DFT results

MoO3 (molybdenum trioxide), sheet, +0.5% biaxial strain in its plane by DFT-PBEsol (remark: doubtful) -> calculated band gap 1.72 eV
O6PbSnTiZr in Imm2, +2.4% biaxial strain in the (001) plane by DFT-PBEsol -> hole eff. mass (directional harmonic avg.) 0.598 mₑ, energy relative to the unstrained structure 9.066 meV/atom, average in-plane stress (σxx + σyy)/2 (tensile > 0) 4.841 GPa
ordered Sc0.8In0.2N in Immm, -1.2% uniaxial strain along [001] by DFT (LDA) -> calculated direct band gap 0.702 eV
As2Ga3P in Cm, +1.2% uniaxial strain along [001] by GLLB-SC -> electron band mass 0.06 mₑ